First-principles data

CsCl-type ErAu
functional: optB86b-vdW
lattice constant a: 3.531 Å
experimental value: a = 3.535 Å (CsCl type, 298 K)

CsCl-type TmAu
functional: OFR2
lattice constant a: 3.496 Å
experimental value: a = 3.516 Å (CsCl type, 298 K)